CuLaS2 in P21/c, no. 14 by DFT (PBEsol) -> electron effective mass m* 0.46 m₀